crystal & space group & case & functional & remark & defect formation energy at mid-gap [eV] \\
\hline
Bi14Mo5O36 & C2 & Mo on Bi's site, site 4c at 0.24 0.0 0.81, in the growth that favours it most & r2SCAN with HSE06 band edges & further charges may be stable & 0.04 \\
InGeSe & R-3m & interstitial H, in the growth that favours it most & r2SCAN+rVV10 with HSE06 band edges & - & 1.72 \\
SnGeO₄ & I4₁md, no. 109 & point defect Al_Ge, growth conditions most conducive to defect formation & r2SCAN with HSE06 band edges & further charges may be stable & 0.86 \\
NdCuS2 & P21/c & interstitial Nd, in the growth that favours it most & r2SCAN with HSE06 band edges & further charges may be stable & 4.24 \\
Ca2(Se2O5)(SeO3) & P-1 & interstitial Ca, in the growth that favours it most & r2SCAN with HSE06 band edges & further charges may be stable & 3.34 \\
In₂ZnCu₂S₅ & Cm, no. 8 & point defect N_S, at (0.3, 0, 0.53) on Wyckoff site 2a, growth optimized to form this defect & r2SCAN with HSE06 band edges & - & 1.93 \\
AgCu2PS4 & I-42m & S vacancy, in the growth that favours it most & r2SCAN with HSE06 band edges & - & 0.93 \\
GaInN₂ & Pmc2₁, no. 26 & point defect In_Ga, in equilibrium with the host's decomposition products & r2SCAN with HSE06 band edges & - & 0.13 \\
Cu2HgSnTe4 & I-42m & La on Hg's site, in the growth that favours it most & r2SCAN+rVV10 with HSE06 band edges & - & 1.71 \\
Zn₃Ag₂F₈ & C2/m, no. 12 & point defect Al_Zn, at (0, 0, 0) on Wyckoff site 2a, growth optimized to form this defect & r2SCAN with HSE06 band edges & - & 0.64 \\
half-Heusler SnNiZr & F4̄3m, no. 216 & point defect V_Zr, growth conditions most conducive to defect formation & r2SCAN with HSE06 band edges & further charges may be stable & 3.35 \\
Mg2CdZnS4 & I-42m & Mg on Zn's site, in the growth that favours it most & r2SCAN with HSE06 band edges & - & 0.00 \\